First-principles data

With GGA-PBEsol, we obtain for Hg$_2$MgZn$_3$S$_6$ (Cm, No. 8) an electron effective mass of 0.12 m_e. Calculations on AlNbO$_4$ (Cmmm, No. 65) with r2SCAN+rVV10 yield an electron effective mass of 0.91 m_e. With GGA-PBEsol, we obtain for Al6BAs7 (R3m) an electron effective mass of 0.10 m_e. With r2SCAN+D3(BJ), we obtain for HfZrSn$_2$S$_8$ (Cm, No. 8) (remark: doubtful) an electron effective mass of 0.61 m_e. With r²SCAN, we obtain for SrNbF$_7$ (P2$_1$/m, No. 11) (remark: doubtful) an electron effective mass of 9.09 m_e. Calculations on Cs$_2$CuAuI$_6$ (I4/mmm, No. 139) with r²SCAN (remark: doubtful: two programs disagree under PBEsol) yield an electron effective mass of 0.45 m_e. With r²SCAN, we obtain for Ag$_2$H$_6$As$_2$IBr (Pm, No. 6) an electron effective mass of 0.34 m_e. With optB88-vdW, we obtain for ZnN$_6$ (C2, No. 5) (remark: doubtful) an electron effective mass of 1.40 m_e. Calculations on Y$_2$Si$_2$S$_7$ (C2/m, No. 12) with BEEF-vdW yield an electron effective mass of 0.44 m_e. With LMBJ, we obtain for NaLi$_2$Nb$_3$O$_6$ (Cm, No. 8) (remark: doubtful) an electron effective mass of 1.95 m_e. With GGA-PBEsol, we obtain for LuZnPO (R$\bar{3}$m, No. 166) an electron effective mass of 0.32 m_e. With r²SCAN, we obtain for RbNaZn$_2$P$_2$ (P4mm, No. 99) an electron effective mass of 0.15 m_e. With TM, we obtain for SrHfAs$_2$O$_8$ (P$\bar{3}$m1, No. 164) an electron effective mass of 0.46 m_e. Calculations on SrAg$_2$SiS$_3$Se (P1, No. 1) with r²SCAN yield an electron effective mass of 0.27 m_e. Calculations on Mg$_2$Hg$_4$TeSe$_5$ (Cm, No. 8) with r²SCAN yield an electron effective mass of 0.06 m_e. Calculations on BeZn$_3$Cd$_2$S$_4$Se$_2$ (P1, No. 1) with HSE yield an electron effective mass of 0.19 m_e.